DFT results

When rhombohedral CdAg₄As₂ (R3̄m, no. 166) is calculated with r2SCAN, the volume per atom is 18.9 Å^3/atom.